Calculated properties

rhombohedral Pb6UO12 (R3) by r²SCAN -> total magnetic moment per atom 0.00 μ_B/atom
rhombohedral La3Ag (R-3c), (0001) face by r2SCAN+rVV10 -> surface energy 0.91 J m-2